crystal; symmetry; system; functional; remark; result
bare (111) surface of cubic bixbyite In2O3; -; O atom (bonded to H and C) of intact adsorbed HCOOH, coverage 0.56 per nm²; r2SCAN ΔSCF on r2SCAN+rVV10 geometries; "at best metastable, as a reacted form is lower; a bond of the surface opens"; "BE(O 1s) relative to E_vac of the surface prior to adsorption (single-line experimental calibration) 537.19 eV; O 1s binding energy shift relative to the substrate peak 2.25 eV; O 1s initial-state shift vs. the substrate line 0.08 eV; core-hole screening contribution to the O 1s BE shift relative to the substrate signal 2.17 eV"
GaAlSb2; P-4m2; Pd on Al's site, an ordered alloy; HSE06; a further charge may be stable; highest stable defect charge state 0.00 e
MgF2(110); -; ligand transfer F* + SiCl(CH3)3 → Cl* + SiF(CH3)3, which hands Cl to a top Mg atom (originally bonded to 5 F), 1.58 nm² cell; r2SCAN+rVV10; not checked against measurements; energy of the lowest-energy bound state located relative to the separated reactants -1.46 eV
bulk AlN (P63mc) in which sulfur occupies 6.25% of the nitrogen positions (impurity density 3.0×10²¹ cm⁻³); -; periodic array of neutral dopants, at the undoped r2SCAN lattice, no spin-orbit coupling; TASK on r2SCAN geometries; not checked against measurements; "calculated centre of gravity of the majority-spin impurity band in the band gap above the top of the valence band 3.58 eV; calculated in-gap impurity band minimum above the VBM (majority spin) 3.06 eV; calculated energy above Ev of the top of the majority-spin impurity band in the band gap 3.84 eV; fractional occupancy f of the majority-spin impurity band within the gap 100 %; in-gap IB weight on S (majority spin, ↑) 1 %; percentage of the dopant-induced majority-spin band in the gap residing on the atoms next to sulfur 37 %"